Calculated properties

C6Ti7 (R-3, rhombohedral) by GGA-PBEsol → bulk elastic modulus 224 GPa
CsLa2Te3 (P-3m1, trigonal) by r²SCAN → bulk elastic modulus 33 GPa
AsCuOTh (P4/nmm, tetragonal) by r²SCAN → bulk elastic modulus 134 GPa
Ba4Co3IO12 (Im-3, cubic) by r2SCAN+U → bulk elastic modulus 98 GPa
AlNaP2Sn (R3m, rhombohedral) by r2SCAN+rVV10 → bulk elastic modulus 47 GPa
CsN8Sc3Zr4 (P3m1, trigonal) by r2SCAN+rVV10 → bulk elastic modulus 184 GPa
C3UZr2 (C2/m, monoclinic) by r²SCAN → bulk elastic modulus 224 GPa
Be8C3MgN2 (P-3m1, trigonal) by r²SCAN → bulk elastic modulus 200 GPa